* orthorhombic TaYN2 (Pnma, orthorhombic), (010) face, d_slab = 8.0 Å: GGA-PBEsol density of states within about 0.2 eV of the Fermi level 0.379 states/eV per atom
* orthorhombic AuSr2Ge3 (Fmmm, orthorhombic), silver dopant on a gold site (Ag(Au)), sublattice concentration 1/4: HISS density of states within about 0.4 eV of the Fermi level 0.141 states/eV per atom
* monoclinic NbCs2Br2I4 (C2/m, monoclinic): PET-MAD-S 1.6 (machine-learned potential) volume 41 Å³/atom
* vacancy-ordered double perovskite Cs2TeBr6 (Fm-3m, cubic): HSE06 hybrid DFT calculated smallest direct gap 3.024 eV
* triclinic Hg4AuAg3S4 (P-1, triclinic): MACE-MPA-0 (machine-learned potential) formation energy -0.1 eV/atom
* orthorhombic CuRb2Cl2Br2 (Cmce, orthorhombic), (001) face, d_slab = 7.1 Å: r2SCAN meta-GGA mean distance to the nearest neighbour 2.606 Å, distance between the film's outermost nuclei 6.545 Å, shortest distance between two atoms 2.224 Å
* In2GaAlTe4 (I-42m), (100) surface, 4.1 Å film: GGA-PBEsol electron affinity 4.4 eV
* orthorhombic NiPt2TiZr2Ge3 (Imm2, orthorhombic): GGA-PBEsol formation energy -0.9 eV/atom